Simulation summary

When the reaction Rh(cod)(Cp)* → Rh(cod)* + (Cp)* on Rh(211) precovered with 7.9 NH per nm² (1.78 nm² cell, cod: 1,5-cyclooctadiene) is calculated with harmonic transition-state theory on optB88-vdW//rev-vdW-DF2 (remark: the same calculation in rev-vdW-DF2 missed its lab check on clean surfaces' barriers; may be too fast, as any rise to the separated fragments isn't counted), the log10(k$_1$/s⁻¹), forward step, T = 200 °C is -9.4, the log10(k$_1$/s⁻¹), forward step, T = 300 °C is -5.6, the log10(k$_1$/s⁻¹), forward step, T = 400 °C is -3.0 and the log10(reaction probability per collision from the gas) at 300 °C, site blocking by the layer ignored is -13.2.
When the reaction Si-Si + CH3OH → Si-OCH3 + H-Si of one molecule with one Si-Si bond in hydrogenated amorphous silicon, with 10% H (modelled as H12Si108) (at one 2.38 Å bond picked as typical, with the attacked Si bonded to 4 Si, and the leaving Si to 4 Si at angles of 96°, 110° and 131° to the bond, in the product) is calculated with r2SCAN+rVV10 (remark: a learned potential made the glass; the search may have missed a lower form), the r(Si_attacked···Si_leaving) is 3.25 Å, the Si–O distance (attacked atom to the molecule's O) is 1.72 Å, the r(O_mol···H_transferred) is 2.26 Å and the distance of the transferred hydrogen atom from the leaving silicon atom is 1.55 Å.
When a Zn atom (bonded to 3 O at 1.98 to 2.23 Å and 1 Ga at 2.56 Å; 1.5 Å from the defect's centre; 6.5 Å into the amorphous InGa3Zn2O8 from the interface) at an O vacancy (charge 0; 6.5 Å into the amorphous InGa3Zn2O8 from the interface) in a stack of a-Al$_2$O$_3$ on a-InGa$_3$Zn$_2$O$_8$ is calculated with r2SCAN ΔSCF on HSE06 geometries (remark: atoms' shifts narrowly missed their lab check; one small model of the interface), the Zn 2p chemical shift from the average binding energy in the bulk-like region of the amorphous InGa$_3$Zn$_2$O$_8$ in the absence of the defect is 0.10 eV.
When an isolated 1.66 nm thick (101) slab of IrSi (Pnma) (24-atomic-layer slab, both surfaces Ir-terminated, unrelaxed spacing of 0.21 Å to the subsurface Si layer, T = 300 K, transport along [010]) is calculated with RPBE on rescaled r2SCAN geometries (remark: not checked against measurements; functionals differ widely on its moments), the ballistic conductance per unit width G/W is 13.7 G₀/nm, the ballistic electrical conductance divided by cross-section area is 0.633 ×10¹⁵ S/m², the ballistic conductance per unit area relative to bulk is 0.936 and the electrical conductivity normalized to the bulk value for the same constant relaxation time is 0.768.
When the reaction Si2H6* → 2 SiH3* on Ni-terminated δ-Ni2Si(100) (axes b < a < c) precovered with 2.9 CH2CHCH2 per nm² (1.05 nm² of surface per periodic cell) is calculated with harmonic transition-state theory on r2SCAN+rVV10//rev-vdW-DF2 (remark: the same calculation in rev-vdW-DF2 missed its lab check on clean surfaces' barriers; the layer rearranges into a higher form than its reference, and a lower one may exist; only an estimate, as no saddle converged), the log10 of the backward rate constant in site⁻¹ s⁻¹ at 300 °C and unit coverages is 2.6 and the log10(reaction probability per collision from the gas) at 300 °C, site blocking by the layer ignored is 0.0.
We ran B2GP-PLYP-D3(BJ)//ωB97X-D3(BJ) on the gas-phase dissociative ionization e⁻ + Si(NMe2)2(NEtMe) → Si(NMe2)(NEtMe) + NMe2⁺ (rearranged) + 2 e⁻ (remark: not checked against measurements) and found that its thermochemical threshold at 0 K is 7.74 eV.
We ran ωB97M-V/SMD//B3LYP-D4 on the breaking of the Si-O bond in a cluster model of SiO$_2$, Si(OH)$_3$-OSi(OH)$_3$, on reaction with HF in the aqueous phase (cluster-continuum, 1 added explicit waters, etchant at 1 M, addition–elimination via an adduct) (remark: this method missed its lab check) and found that its ΔE(IM3, adduct) relative to separated reactants is -21.8 kJ/mol, its electronic energy of TS4 (Si–O bond cleavage) relative to the separated reactants is -19.4 kJ/mol and its electronic energy of the post-reaction complex with respect to the separated reactants is -50.0 kJ/mol.
We ran HISS on oxygen vacancy near the interface of silicon (001) with HfSiO$_4$ (0.4 Å into amorphous HfSiO$_4$ from interface 1, the upper Si(001) face against HfSiO$_4$) (remark: one site in one model; a metastable level in HSE06; the same calculation in HSE06 missed its lab check) and found that its +1/0 trap level above the silicon valence band edge is 0.15 eV.
When an O atom (bonded to 1 H at 0.97 Å and 1 In at 2.09 Å with an angle of 106°; bonded to the added H; 2.6 Å into the amorphous InGa3Zn2O8 from the interface) at a Ga vacancy with added 3 H (charge 0; 2.5 Å into the amorphous InGa3Zn2O8 from the interface) in a stack of a-HfO$_2$ on a-InGa$_3$Zn$_2$O$_8$ is calculated with r2SCAN ΔSCF on HSE06 geometries (remark: atoms' shifts narrowly missed their lab check; one small model of the interface), the O 1s BE shift vs. the same atom without the defect is 0.79 eV.
When solid Fe(C13H9)(C5H5) (C13H9 has SMILES c1ccc2c(c1)cc1cccc[c-]12) (molecular crystal, space group Cmc21, 2 formula units per primitive cell) is calculated with rev-vdW-DF2, the mean distance between bonded iron and carbon atoms is 2.045 Å, the intermolecular d$_{min}$(C···H) is 2.46 Å, the shortest C···C contact between neighboring molecules is 3.47 Å and the shortest H···H contact between neighboring molecules is 2.49 Å.
When polar Pca2₁ ZrO$_2$ with cation-site fractions of 3.12% Zn and 3.12% Mo (σ = 0, one Zr$_{30}$ZnMoO$_{64}$ SQS supercell, coherent polarization reversal with polar/spacer layer exchange) is calculated with HSE06 on r2SCAN+rVV10 geometries (remark: the band's highest image may be no saddle; another path to the same state is lower), the calculated E$_{gap}$ (at the transition state) is 3.6 eV.
When an O atom (bonded to 3 Ga at 1.88 to 1.91 Å) (the lower in coupling of 2 such) in amorphous In-Ga-O with In:Ga = 1:5 (quenched structure 5, no defects) is calculated with LAK on r2SCAN geometries (remark: such values missed their lab check; a learned potential made the glass), the ¹⁷O NMR quadrupolar coupling parameter C_Q is 5.51 MHz.